Simulation summary

baddeleyite-type hafnium oxide, substitutional S impurity at the O site, charge 0, on the O site with 3 Hf at 2.04 to 2.14 Å by r²SCAN (remark: such values missed their lab check) → initial-state ΔE$_B$(O 1s), defective minus perfect crystal, for a single atom 2.7 Å from the defect centre (lower signed value of 2 site types there) -0.15 eV, initial-state ΔE$_B$(O 1s) w.r.t. perfect crystal (one atom at r = 2.7 Å from defect center, higher-valued of 2 site types at this r) -0.05 eV, initial-state ΔE$_B$(O 1s), defective minus perfect crystal, for a single atom 2.8 Å from the defect centre (lower signed value of 2 site types there) -0.18 eV, initial-state ΔE$_B$(O 1s) w.r.t. perfect crystal (one atom at r = 2.8 Å from defect center, higher-valued of 2 site types at this r) -0.06 eV, O 1s binding energy shift relative to defect-free bulk in the initial-state approximation (single atom 2.9 Å from the defect centre) 0.03 eV, initial-state O 1s core-level binding energy shift relative to the pristine crystal, averaged over 2 atoms at 3.0 Å from the defect center (lower value of 2 inequivalent site types at that distance) -0.08 eV
gaseous [GaMe2(NEt2)]2 by PBE0-D3(BJ) → Ga-C bond distance, center to ligand 1.972 Å, d$_{min}$(Ga-N), central atom to ligand 2.030 Å, d$_{max}$(Ga-N), center to ligand 2.040 Å, IAO partial charge of the central Ga atom 0.82 e, Bader charge of the central Ga atom 1.46 e, intramolecular distance between the two central atoms 2.891 Å
Cl-terminated Si$_{0.5}$Ge$_{0.5}$(100)-(2×1) (one Cl per dimer atom) after adsorption of 3.3 O atoms/nm², reaction O(g) → O(surface), 1.23 nm² cell by HSE06//r2SCAN+rVV10 (remark: r2SCAN+rVV10 missed its lab check on metals; a rebuilt layer, which a real surface needn't reach; one random arrangement of the alloy) → ΔE$_r$ averaged over coverage from 0 to this value -6.33 eV
the gas-phase dissociative electron attachment e⁻ + Si(OMe)(OEt) → Si(OMe) + OEt⁻ by ωB97M-V//ωB97X-D3(BJ) (remark: not checked against measurements) → thermochemical threshold at 0 K 3.23 eV
aqueous conversion of [WO2(C2H3O2)(OH)2(H2O)]⁻ (distorted octahedral, singlet, ligand bound by 1 carboxyl O) to [WO2(C2H3O2)(OH)2]⁻ (trigonal bipyramidal, singlet, ligand bound by 1 carboxyl O), balanced by liquid water; ligand, in any protonation state: acetate by PBE0-D3(BJ)/SMD//B3LYP-D4 with no outer waters (remark: not checked against measurements) → standard Gibbs free energy change at 25 °C -5.6 kJ mol⁻¹
amorphous-phase Al$_2$O$_3$, θ(F) = 7.2 nm⁻², reaction Al* + 3 F* + SiH4(g) → Al vacancy + AlHF2(g) + SiH3F(g) at a top Al atom (originally bonded to 2 O and 2 F), 1.11 nm² cell by rev-vdW-DF2//r2SCAN+rVV10 (remark: r2SCAN+rVV10 missed its lab check on which materials etch; one patch of a glass that a learned potential made; the surface is metastable, as it has a lower form) → overall reaction energy per removed atom 3.18 eV
CH$_2$C(O)NC* dissociation into CH$_2$CO* and CN* on Ni(111) by optB88-vdW//rev-vdW-DF2 (remark: not checked against measurements) → reaction energy for separately adsorbed reactants and products -0.04 eV
gas-phase ligand exchange Ru(CH3)Cp(CO)2 + SiH2Cl2 → RuCpCl(CO)2 + SiH2ClCH3 by ωB97M-V//ωB97X-D3(BJ) (remark: not checked against measurements; part of the path wasn't followed, so the barrier may be higher) → H(TS) − H(separated reactants) at 298 K on the singlet (S = 0) surface 124.9 kJ mol⁻¹
amorphous Ga-Zn mixed oxide with a molar Ga-to-Zn ratio of 1:2, Zn atom (bonded to 4 O; 3.23 Å from the defect) at interstitial H (charge +1; as a hydroxyl; nearest metals Zn at 2.3 Å, Zn at 2.4 Å, Ga at 2.5 Å, Zn at 2.5 Å and Zn at 2.6 Å) by r²SCAN (remark: such values missed their lab check; a learned potential made the glass) → QCC C_Q for Zn-67 11.9 MHz, η$_Q$ 0.69
Ba2Mg17 (R-3m), r2SCAN structure by r2SCAN + Boltzmann transport with a constant mean free path (remark: this method missed its lab check; the bands' parts of the mean Hall coefficient nearly cancel, so unequal scattering could change even its sign) → 295 K Hall concentration (unsigned, from the mean Hall coefficient) 1.38 ×10²² cm⁻³, Hall mobility per nanometre of carrier mean free path (T = 295 K) 2.09 cm²/Vs
amorphous In-Ga mixed oxide with a molar In-to-Ga ratio of 1:1, O atom (bonded to 3 In and 1 Ga at 1.92 to 2.42 Å), defect-free, quenched sample 1 by HSE06 on r2SCAN geometries (remark: such values missed their lab check; a learned potential made the glass) → NQCC C_Q for ¹⁷O -3.91 MHz
gaseous MoCpH(CO)⁺, doublet, cation of: carbonyl(cyclopentadienyl)hydridomolybdenum by B2GP-PLYP-D3(BJ)//ωB97X-D3(BJ) → electronic spin-state splitting E$_{quartet}$ − E$_{doublet}$ 0.30 eV
the gas-phase dissociative ionization e⁻ + SnF(OH) → Sn(OH) + F⁺ + 2 e⁻ by PBE0-D3(BJ)//ωB97X-D3(BJ) (remark: not checked against measurements) → thermochemical threshold at 0 K 22.62 eV
an isolated pair of neutral Ga and Os atoms, lowest electronic state found, positive if the Os end is positive by scalar-relativistic r2SCAN → dipole moment μ at an interatomic distance of 1.4 Å -0.04 D, dipole moment μ at an interatomic distance of 1.5 Å 0.08 D, dipole moment μ at an interatomic distance of 1.6 Å 0.13 D, dipole moment μ at an interatomic distance of 1.8 Å 0.11 D, dipole moment μ at an interatomic distance of 2 Å 1.40 D, dipole moment μ at an interatomic distance of 2.2 Å 0.71 D
InGaZnO$_4$ in the amorphous state, O atom (neighbours Ga at 1.98 Å (which has 5 O), In at 2.08 Å (4 O), In at 2.16 Å (6 O), In at 2.32 Å (7 O); 4.0 Å from the defect) at an O vacancy (charge +2; the missing O was bonded to 1 In, 2 Ga and 1 Zn; nearest metals Ga at 2.2 Å, Ga at 2.2 Å, In at 2.3 Å, Zn at 2.7 Å and In at 3.3 Å), 1 eV broadening, energy scale calibrated to ZnO's measured peak by r2SCAN with a full core hole (remark: such values missed their lab check; a learned potential made the glass) → O K-edge absorption onset at a cross section of 0.25 Mb 531.74 eV, centre of gravity of the oxygen K-edge X-ray absorption spectrum over 528–548 eV 538.84 eV, oxygen K-edge absorption peak energy (1st of 2 peaks) 534.2 eV, O K-edge absorption peak energy (2nd of 2 peaks) 538.8 eV
half-monolayer (2×1) phase of O in triply coordinated sites on Mo(110), surface Mo atom (bonded to O and 10 Mo, and to F of the adsorbate; 1.1 Å below the adsorbate-free surface's top heavy atom) beside intact adsorbed HfF4, coverage 0.89 per nm² by PBEsol ΔSCF on r2SCAN+rVV10 geometries (remark: its lab check passed, but had no case like this) → molybdenum 3d5/2 electron binding energy below the Fermi level after calibration against a single experimental peak 228.10 eV, Mo 3d5/2 binding energy shift relative to the substrate peak 0.20 eV